{"formula": "BaPbSr2Hf4O12", "sg": "I4/mmm, #139", "case": "under biaxial strain of +1% in the (001) plane, other dimensions fixed", "xc": "PET-OMat-S (machine-learned potential)", "strain energy Es [meV per atom]": 3.499, "average in-plane stress (tensile positive) [GPa]": 3.800}
{"formula": "Pb4S2SeTe", "sg": "R3m, #160", "case": "biaxially strained by -3% in the (0001) plane", "xc": "MACE-MPA-0 (machine-learned potential)", "strain energy Es [meV per atom]": 10.20, "average in-plane stress (tensile positive) [GPa]": -1.821}
{"formula": "Co9S8 (nonacobalt octasulfide)", "sg": "Fm-3m, #225", "case": "biaxially strained by -2% in the (001) plane", "xc": "PET-OMAD-S (machine-learned potential)", "strain energy Es [meV per atom]": 9.320, "average in-plane stress (tensile positive) [GPa]": -5.733}
{"formula": "ZnSnO3 (zinc metastannate)", "sg": "R3m, #160", "case": "biaxially strained by -1.2% in the (0001) plane", "xc": "DFT-LDA", "strain energy Es [meV per atom]": 1.937, "average in-plane stress (tensile positive) [GPa]": -2.027}
{"formula": "27R-silicon carbide", "sg": "R3m, #160", "case": "under biaxial strain of +3% in the (0001) plane, other dimensions fixed", "xc": "PET-MAD-S 1.6 (machine-learned potential)", "strain energy Es [meV per atom]": 30.89, "average in-plane stress (tensile positive) [GPa]": 15.09}
{"formula": "HfSSe", "sg": "P2_1/m, #11", "case": "+0.8% uniaxial deformation along [001]", "xc": "PBE+D3(BJ)", "strain energy Es [meV per atom]": 0.517, "uniaxial stress σ (positive in tension) [GPa]": 0.964}
{"formula": "CdHgTe2", "sg": "P3m1, #156", "case": "+0.5% uniaxial deformation along [11-20]", "xc": "DFT (PBEsol)", "strain energy Es [meV per atom]": 0.088, "uniaxial stress σ (positive in tension) [GPa]": 0.171}
{"formula": "MoCoNiCu", "sg": "I-4m2", "case": "+1.5% shear strain between [110] and [001]", "xc": "PET-MAD-S 1.6 (machine-learned potential)", "strain energy Es [meV per atom]": 0.914, "shear stress [GPa]": 1.711}